Simulation summary

H at the Σ9 (114)[1-10] symmetric tilt boundary in body-centred cubic Mo (areal solute density 1.19 atoms/nm²) was studied in RPBE (remark: the same calculation in r2SCAN missed its lab check), where its segregation energy from its most stable site in bulk Mo (negative if bound) (most stable site) equals -0.84 eV. Within r2SCAN with HSE06 band edges, Ir on Hf's site in HfO2 (Pca21) is found to have a lowest stable charge of -3 e. Sn on C's site in 4H-SiC (P63mc) (4H polytype, hexagonal (h) C site, neutral, 1e20 defects/cm³, averaged over directions) was studied in HSE06 (partly with r2SCAN force constants) + T-matrix and Boltzmann transport (remark: the same calculation in r2SCAN missed its lab check; from a small supercell, whose images affect the defect strongly), where its reduction of the lattice thermal conductivity at 300 K equals 68 % and its added thermal resistivity at 300 K equals 4.6 m K/kW. Within r2SCAN, Br_i in TiSi2 (No. 70) (lowest-energy site, Br kicks out Si and occupies its site, Br coordinated by 5 Ti and 10 Si, host Si displaced off-lattice) is found to have a shortest Br-Ti distance of 2.59 Å, a shortest Br-Si distance of 2.78 Å and a distance of Br from the nearest ideal Si site (a vacated one) of 0.12 Å. an isolated neutral Ag–I atom pair (lowest state found, positive when the dipole vector (− to +) points toward I) was studied in scalar-relativistic r2SCAN, where its dipole moment (1.4 Å apart) equals -1.79 D, its dipole moment (1.5 Å apart) equals -2.24 D, its dipole moment (1.6 Å apart) equals -2.59 D, its dipole moment (1.8 Å apart) equals -3.10 D, its dipole moment (2 Å apart) equals -3.53 D and its dipole moment (2.2 Å apart) equals -3.94 D. Within HSE06 on r2SCAN geometries, an H atom (neighbours Ga at 1.60 Å (which has 3 O), Zn at 2.03 Å (4 O); nearest O at 2.52 and 2.71 Å) at an O vacancy holding one H (charge 0; as H on metal; the missing O was bonded to 2 Ga and 1 Zn; nearest metals Zn at 1.9 Å, Ga at 1.9 Å, Ga at 2.3 Å, Zn at 3.3 Å and Ga at 3.3 Å) in gallium zinc oxide (amorphous, 1 Ga per 1 Zn) (remark: not checked against measurements; a learned potential made the glass; this form is never the stable one in HSE06) is found to have an isotropic ¹H hyperfine coupling of 8.9 MHz, a principal ¹H hyperfine value (smallest in size) of 7.7 MHz, a principal ¹H hyperfine value (middle in size) of 8.3 MHz and a principal ¹H hyperfine value (largest in size) of 10.7 MHz. The etch step (*Si)3Si(OH) + H2O(g) + H2O(g) → (*Si)2Si(OH)2 + *SiH + H2O(g) (H2O breaking the Si-Si back bond, with a second H2O as the proton's relay) on H/Si(111) at a coverage of one H on every top-layer Si atom (cell area 1.15 nm²) was studied in transition-state theory on HSE06-D3(BJ)//r2SCAN+rVV10 (remark: r2SCAN+rVV10 missed its lab check on barriers), where its log10 of the rate constant of crossing the barrier in s⁻¹ (from the adsorbed state, 25 °C) equals -31.2, its log10 of the rate constant of crossing the barrier in s⁻¹ (from the adsorbed state, 250 °C) equals -13.3 and its log10 of the rate constant of crossing the barrier in s⁻¹ (from the adsorbed state, 600 °C) equals -3.8. the formation of 2 carbon adatoms from surface-bound C2 on the iridium (111) face was studied in rev-vdW-DF2 (remark: not checked against measurements), where its reaction energy (each species adsorbed separately) equals -0.94 eV. the gas-phase dissociative electron attachment e⁻ + c-C4H2F6 → C4H2F5⁻ (SMILES F[C]1CC(F)(F)C1(F)F) + F (parent molecule: 1,1,2,2,3,3-hexafluorocyclobutane) was studied in ωB97M-V//ωB97X-D3(BJ) (remark: not checked against measurements), where its thermochemical threshold energy at 0 K equals 3.28 eV. Si-C bond breaking by F⁻ in the water-solvated SiF3-CH3 cluster model of a low-dielectric-constant organosilicate (no further explicit waters, etchant at 1 mol/L, associative path) was studied in r2SCAN-D4/SMD//B3LYP-D4 (remark: this method missed its lab check; no saddle was found, so a constrained structure stands in for it; in ωB97M-V/SMD it lies below a neighboring minimum, so is no barrier from that side; with so few waters the separated reactants lie too high, so the etchant seems too reactive), where its Gibbs energy of the first transition state relative to the separated reactants (Si-F forms, 25 °C) equals 13.1 kJ/mol. Within HSE06 on r2SCAN geometries, an O atom (bonded to 2 In and 1 Ga; 2.79 Å from the defect) at an O vacancy (charge 0; the missing O was bonded to 1 In and 2 Ga; nearest metals Ga at 1.4 Å, Ga at 1.5 Å, In at 2.3 Å, In at 3.3 Å and In at 3.7 Å) in amorphous InGaZnO4 generated with a cooling rate of 270 K/ps (remark: such values missed their lab check; a learned potential made the glass; includes a lasting rearrangement of the glass) is found to have a quadrupole coupling C_Q of ¹⁷O of 3.65 MHz. Within HSE06 on r2SCAN+rVV10 geometries, an isolated slab with 8 metal-atom layers built from bulk P42/nmc Hf0.5Zr0.5O2 in the (110) orientation (clean slab, Hf and Zr on alternating planes, indexed to a 3.6 × 3.6 × 5.2 Å bulk cell) (remark: this method missed its lab check; it may have no barrier to the lower form; only metastable; the k-mesh can miss a band edge) is found to have an ionisation energy (from the bulk band edge, mean of both faces) of 8.70 eV.